Computed values

Within SCAN, SrMnSi2 (I4/mmm) (at 4 GPa) is found to have a net spin moment of 0.6 μB/atom.